According to vdW-DF-cx, monoclinic Cu₂InYO₄ (P2/m, No. 10) (remark: doubtful: it includes the strain energy of another functional's geometry) has an energy of mixing ΔE_mix (reference states: YCuO₂ and InCuO₂, both in space group R3̄m) of 27.83 meV per atom.